DFT results

As7Bi24PdS48 in P1, no. 1 by r2SCAN+rVV10 → G 11 GPa, elastic modulus 29 GPa
GeVZr in I4/mmm, no. 139 by PBEsol → formation energy -0.73 eV per atom
Fe2O11Te4 in P21/c, no. 14 by r2SCAN+U → net magnetization 0.00 μB/atom
NZr36 in P-3m1, no. 164, no spin by r2SCAN → theoretical energy band gap 0.00 eV